{"formula": "Cl-modified GaAs(110) (1.5 Cl nm⁻² added to the bare surface)", "case": "recoil ejection of AsCl from the surface, 1.35 nm² cell, 0 K, one simulation of a 6.19 eV kick along the outward normal to the whole AsCl unit, which is anchored by 3 As-Ga bonds and whose As sits 1.99 Å below the top atom", "xc": "r2SCAN molecular dynamics", "peak restoring force on the AsCl group [eV/Å]": 2.60, "AsCl height relative to its initial position at maximum force [angstrom]": 1.03, "θ of ejected AsCl (from the normal, on clearing the surface) [deg]": 55, "lateral kinetic energy of AsCl as it clears the surface [eV]": 0.36, "rovibrational kinetic energy of AsCl as it clears the surface [eV]": 0.12, "kinetic energy of the substrate when the AsCl group clears the surface [eV]": 1.07}